Calculated properties

The band of the symmetric C-H stretch of CH3 bonded to N (the lower in wavenumber of 2 such; 3 modes per cell) at the reacting site after the step Hf(NEtMe)4 → Hf(NEtMe)3* + NEtMe* on Si(100)-p(2×2) (clean, buckled dimers) (1.2 nm² per periodic cell) was studied in r²SCAN+rVV10 (remark: the product may have lower forms), where its average length of the stretching bonds equals 1.101 Å and its bond-parallel Cartesian force constant k_∥ between the two bonded atoms equals 27.6 eV/Å².
Within DFT (PBEsol), the band of the antisymmetric N-H stretch of weakly hydrogen-bonded NH2 bonded to Si (8 modes per cell) on (101)-oriented alpha-cristobalite SiO2 with 4.9 surface NH2 sites per nm² (1.6 nm² per periodic cell) (remark: one of several forms of this termination) is found to have an average length of the stretching bonds of 1.022 Å.